According to rVV10, Mo3WO12 (space group Pm) (+1.2% (001) biaxial strain) has a lowest optical phonon at the zone centre (negative if imaginary) of 47.66 cm⁻¹.

According to PBE+D3(BJ), 2H-tungsten(IV) selenide (space group P63/mmc) (+1% (0001) biaxial strain) has a lowest optical phonon at the zone centre (negative if imaginary) of 26.18 cm⁻¹.

According to MACE-MPA-0 (machine-learned potential), KLaZr2O6 (space group Pmm2) has a lowest optical phonon at the zone centre (negative if imaginary) of 49.16 cm⁻¹.

At the PET-MAD-S 1.6+D3(BJ) (machine-learned potential) level, W2GaCuO8 (space group P2) shows a lowest optical phonon at the zone centre (negative if imaginary) of 90.56 cm⁻¹.

At the PET-OMat-S (machine-learned potential) level, Pd2CaP2 (space group I4/mmm) (+1% (001) biaxial strain) shows a lowest optical phonon at the zone centre (negative if imaginary) of 68.12 cm⁻¹.

According to PBEsol, B2NP (space group P3m1) (+1% uniaxial deformation along [1-100], cell otherwise fixed) has a lowest optical phonon at the zone centre (negative if imaginary) of 265.3 cm⁻¹.

At the SevenNet-l3i5 (machine-learned potential) level, InTe (space group I4/mcm) (+3% biaxial strain in the (001) plane, other dimensions held) shows a lowest optical phonon at the zone centre (negative if imaginary) of -29.14 cm⁻¹.

At the PBEsol level, antifluorite dimagnesium plumbide shows a lowest optical phonon at the zone centre (negative if imaginary) of 172.5 cm⁻¹.

At the PBEsol level, hcp scandium (+0.75% (10-10) biaxial strain) shows a lowest optical phonon at the zone centre (negative if imaginary) of 134.0 cm⁻¹.

According to SevenNet-0+D3(BJ) (machine-learned potential), 1T-stannic selenide (space group P-3m1) (+3% biaxial strain parallel to (0001), zero out-of-plane strain) has a lowest optical phonon at the zone centre (negative if imaginary) of 113.7 cm⁻¹.

At the PBE level, SnAl7 (space group P4/mmm) shows a lowest optical phonon at the zone centre (negative if imaginary) of 74.88 cm⁻¹.

According to LDA, Ge2ZrTiO6 (space group P4/mmm) has a lowest optical phonon at the zone centre (negative if imaginary) of -271.2 cm⁻¹.

At the PET-OMAD-S (machine-learned potential) level, ZnPbSSe (space group R3m) shows a lowest optical phonon at the zone centre (negative if imaginary) of 28.96 cm⁻¹.

According to PET-MAD-S 1.6 (machine-learned potential), Ti2ZrNbSi4 (space group Pmmm) has a lowest optical phonon at the zone centre (negative if imaginary) of -112.8 cm⁻¹.

According to PBE+D3(BJ), Al4TeSe2S (space group P3m1) has a lowest optical phonon at the zone centre (negative if imaginary) of 22.00 cm⁻¹.

At the LDA level, Ga2TeSe (space group P-6m2) (-2.4% (0001) biaxial strain) shows a lowest optical phonon at the zone centre (negative if imaginary) of 10.01 cm⁻¹.

At the PBE+D4 level, In2PSb (space group P-4m2) shows a lowest optical phonon at the zone centre (negative if imaginary) of 43.92 cm⁻¹.

At the GFN1-xTB (tight binding) level, wurtzite GaAs (space group P63mc) (+3% biaxial strain in the (0001) plane) shows a lowest optical phonon at the zone centre (negative if imaginary) of 48.97 cm⁻¹.

Experiment gives unstrained AlN (P63mc) an electronic permittivity of 4.6. According to PBEsol, aluminium nitride (-0.75% uniaxial deformation along [11-20]) has a lowest optical phonon at the zone centre (negative if imaginary) of 233.1 cm⁻¹ and a mean electronic relative permittivity of 4.558.

At the PBE+SOC level, Cd2SeTe (space group P-4m2) (-2.4% (001) biaxial strain) shows a lowest optical phonon at the zone centre (negative if imaginary) of 33.46 cm⁻¹.

At the MACE-MPA-0 (machine-learned potential) level, BaInAlO4 (space group R3m) shows a lowest optical phonon at the zone centre (negative if imaginary) of 53.56 cm⁻¹.

At the EAM (force field) level, MoW (space group Cmme) (+1.6% biaxial strain parallel to (001), zero out-of-plane strain) shows a lowest optical phonon at the zone centre (negative if imaginary) of 100.7 cm⁻¹.

According to PET-MAD-S 1.6 (machine-learned potential), scheelite lanthanum orthoniobate has a lowest optical phonon at the zone centre (negative if imaginary) of 78.39 cm⁻¹.

As measured, unstrained SrTiO3 (Pm-3m) has an electronic permittivity of 6.2 (from n squared). According to r2SCAN+D3(BJ), cubic strontium titanium trioxide (+3% (001) biaxial strain) has a lowest optical phonon at the zone centre (negative if imaginary) of -233.9 cm⁻¹ and a mean electronic relative permittivity of 5.690.

At the LDA level, AlBaSiH (space group P3m1) shows a lowest optical phonon at the zone centre (negative if imaginary) of 148.9 cm⁻¹.

At the rigid-ion Morse (force field) level, SnFe2BaO6 (space group R3) shows a lowest optical phonon at the zone centre (negative if imaginary) of 115.5 cm⁻¹.

At the PET-MAD-S 1.6 (machine-learned potential) level, GaY5N6 (space group Amm2) shows a lowest optical phonon at the zone centre (negative if imaginary) of -242.2 cm⁻¹.

According to LDA, a 2D slab of niobium(IV) selenide (both in-plane lattice constants changed by +1.5%) has a lowest optical phonon at the zone centre (negative if imaginary) of 127.1 cm⁻¹.

According to Stillinger-Weber (force field), Cd4HgTe5 (space group I-4) has a lowest optical phonon at the zone centre (negative if imaginary) of 63.84 cm⁻¹.

At the PBEsol level, GaBaLi3Te4 (space group P-43m) (in the unit cell of Li3SrGaTe4) shows a lowest optical phonon at the zone centre (negative if imaginary) of 37.49 cm⁻¹.

At the PBE+D3(BJ) level, Mg2SbCl (space group R3m) shows a lowest optical phonon at the zone centre (negative if imaginary) of 88.22 cm⁻¹.

According to LDA, Bi2AuAgBa2 (space group P-6m2) has a lowest optical phonon at the zone centre (negative if imaginary) of 17.15 cm⁻¹.